DFT results

TiFe3Si2 (#164), interstitial carbon atom (C_i) / DFT-r2SCAN / binding energy of one added C atom: -3.54 eV / volume that one added C atom takes up: 11.6 Å³ / change of the cell's net moment with one C atom added: 2 μB